Crystal  System  Functional  Remark  Result
a-SiO2 functionalized with OH at 4.1 groups/nm²  Cl atom (in a molecule with no bond to the surface; bonded to Hf) of intact adsorbed HfCp2Cl2, surface concentration Γ = 0.69 nm⁻²  r2SCAN on r2SCAN+rVV10 geometries  one small patch, and a learned potential made the glass; the surface is metastable, as it has a lower form  net Bader charge of the chlorine atom in the ground state -0.65 e; Bader charge of Cl with the core hole (hole charge included) 0.06 e; extra electrons in the adsorbate's Bader volumes with the core hole relative to the ground state (overestimate of charge transfer) 0.04
bare Mo(110) slab  Cl atom (bonded to 3 Mo of the surface; one of 2 alike) of reacted SiCl2 (split into Si (on Mo) and 2 × Cl (on Mo)), surface concentration Γ = 0.89 nm⁻²  r2SCAN on r2SCAN+rVV10 geometries  other products may be lower  net Bader charge of the chlorine atom in the ground state -0.63 e; Bader charge of Cl with the core hole (hole charge included) -0.11 e; extra electrons in the adsorbate's Bader volumes with the core hole relative to the ground state (overestimate of charge transfer) 0.53
a-HfO2 functionalized with OH at 6.7 groups/nm²  Cl atom (in Cl3Si; bonded to Si; one of 3 alike) of reacted SiCl4 (split into Cl3Si (on O) and Cl (on Hf)), surface concentration Γ = 0.84 nm⁻²  r2SCAN on r2SCAN+rVV10 geometries  one small patch, and a learned potential made the glass; other products may be lower  net Bader charge of the chlorine atom in the ground state -0.76 e; Bader charge of Cl with the core hole (hole charge included) 0.03 e; extra electrons in the adsorbate's Bader volumes with the core hole relative to the ground state (overestimate of charge transfer) 0.13; range of initial-state Cl 2p3/2 core-level shifts among like atoms (max − min) 0.11 eV